Compound & Case & Method & Remark & Result \\
\hline
CH3CHNCH3* → CH3CNCH3* + H* on the Al-terminated RuAl(100) surface & - & r²SCAN+rVV10//rev-vdW-DF2 & the same calculation in rev-vdW-DF2 missed its lab check & activation barrier from the adsorbed reactant 0.47 eV; energy of the transition state relative to the gas-phase reactant -0.86 eV \\
CFC(O)O* → CC(O)O* + F* on Ir(111) & - & r²SCAN+rVV10//rev-vdW-DF2 & the same calculation in rev-vdW-DF2 missed its lab check & activation barrier from the adsorbed reactant 0.58 eV \\
CH3NC(CH3)NC* → CH2NC(CH3)NC* + H* on Rh(111) & - & RPBE//rev-vdW-DF2 & - & activation barrier from the adsorbed reactant 0.69 eV \\
reaction Ru(Cp)* → Ru(cyclo[CCHCHCHCH])* + H* on Ru(0001) & - & RPBE//rev-vdW-DF2 & - & activation barrier from the adsorbed reactant 1.27 eV \\
dissociation of adsorbed MoO2Cl into adsorbed MoOCl and O on O-precovered Mo(110) (8.0 O atoms per nm²) & 1.12 nm² cell & RPBE//rev-vdW-DF2 & the layer rearranges into a higher form than its reference, and a lower one may exist; the barrier may be too high, as the path starts above the reactants' lowest state; the saddle has no imaginary mode on a rigid slab & activation barrier from the adsorbed reactant 0.86 eV \\
reaction Cu(acac)2* → Cu(CH3C(O)CHC(CH2)O)(acac)* + H* on Al-terminated θ-CuAl2(001) precovered with 5.5 CH3 per nm² & 1.83 nm² cell, acac: acetylacetonate & rev-vdW-DF2 & this method missed its lab check on clean surfaces' barriers; a bond is so stretched that an adsorbate may be little more than its pieces; the layer rearranges into a higher form than its reference, and a lower one may exist; the surface itself rearranges & activation barrier from the adsorbed reactant 0.99 eV \\
SiH3F* → SiH2F* + H* on the Si-terminated NbSi2(10-12) surface & - & RPBE//rev-vdW-DF2 & - & activation barrier from the adsorbed reactant 0.05 eV; energy of the transition state relative to the gas-phase reactant -0.29 eV \\
CH2CCHC* → CHCCHC* + H* on Co(0001) & - & r²SCAN+rVV10//rev-vdW-DF2 & the same calculation in rev-vdW-DF2 missed its lab check & activation barrier from the adsorbed reactant 0.31 eV \\
BBB* → B2* + B* on the Si-terminated TaSi2(10-12) surface & - & optB88-vdW//rev-vdW-DF2 & the same calculation in rev-vdW-DF2 missed its lab check; the surface itself rearranges; the saddle has no imaginary mode on a rigid slab & activation barrier from the adsorbed reactant 0.32 eV \\
reaction AlCpI* → Al(Cp)* + I* on Al/Co-terminated CoAl(110) & - & rev-vdW-DF2 & this method missed its lab check; close to its periodic image, so may depend on the cell's size; an earlier saddle may be higher & activation barrier from the adsorbed reactant 0.33 eV \\
the reaction SiFCH3* → SiCH3* + F* on Si-terminated CoSi2(111) & - & RPBE//rev-vdW-DF2 & - & activation barrier from the adsorbed reactant 0.82 eV \\
the reaction Ti(cyclo[CCHCHCHCHCH])* → Ti* + cyclo[CCHCHCHCHCH]* on Al-terminated Al3Ti(110) & - & RPBE//rev-vdW-DF2 & the saddle has no imaginary mode on a rigid slab; the program warned about an electronic state & activation barrier from the adsorbed reactant 1.62 eV \\
reaction Ir(CH3NC(CH2)NCH3)* → Ir* + CH3NC(CH2)NCH3* on Si-terminated IrSi(011) (axes b < a < c) & - & rev-vdW-DF2 & this method missed its lab check & activation barrier from the adsorbed reactant 1.20 eV \\
reaction Ti(CH3NCH2)(N(CH3)2)2(Cp)* → Ti(N(CH3)2)2(Cp)* + CH3NCH2* on Si-terminated C49-TiSi2(021) (axes a < c < b) & - & rev-vdW-DF2 & this method missed its lab check & activation barrier from the adsorbed reactant 0.98 eV \\
the reaction Mo(N(CH3)2)2(NH)* → Mo(N(CH3)2)2* + NH* on Mo/N-terminated β-Mo2N(001) & - & RPBE//rev-vdW-DF2 & - & activation barrier from the adsorbed reactant 1.05 eV \\
reaction CNH* → CN* + H* on Al/Ni-terminated NiAl(110) precovered with 6.4 CN per nm² & 0.94 nm² cell & RPBE//rev-vdW-DF2 & the layer rearranges into a higher form than its reference, and a lower one may exist & activation barrier from the adsorbed reactant 1.62 eV; reverse activation barrier from the separately adsorbed products 1.31 eV; energy of the transition state less that on the clean surface, both relative to the gas 1.17 eV \\
reaction Ni(tmeda)Cl2* → Ni(tmeda)Cl* + Cl* on Ni-terminated δ-Ni2Si(100) (axes b < a < c) & tmeda: tetramethylethylenediamine & r²SCAN+rVV10//rev-vdW-DF2 & the same calculation in rev-vdW-DF2 missed its lab check; may be bound too weakly, as this method favours another spin & activation barrier from the adsorbed reactant 0.03 eV; energy of the transition state relative to the gas-phase reactant -2.29 eV \\
the reaction CH3N(CH2)CH2CHN(CH2)CH3* → CH3NCH2CHN(CH2)CH3* + CH2* on Co/Si-terminated CoSi(100) & - & r²SCAN+rVV10//rev-vdW-DF2 & the same calculation in rev-vdW-DF2 missed its lab check; the slab's lower magnetic state isn't used & activation barrier from the adsorbed reactant 1.20 eV \\
the reaction Ti(CH3CH(CH3)O)4(NH)* → Ti(CH3CH(CH3)OH)(CH3CH(CH3)O)3N* on N/Ti-terminated TiN(100) & - & RPBE//rev-vdW-DF2 & - & activation barrier from the adsorbed reactant 1.29 eV \\
C2* → 2 C* on the Cu(111) surface & - & rev-vdW-DF2 & this method missed its lab check; only an estimate, as no saddle converged; the top lies below the separated reactants or products & activation barrier from the adsorbed reactant 2.65 eV \\
dissociation of adsorbed CHCHCHC into adsorbed CCHCHC and an adsorbed H atom on Al-terminated γ-TiAl(110) & - & RPBE//rev-vdW-DF2 & - & activation barrier from the adsorbed reactant 0.67 eV \\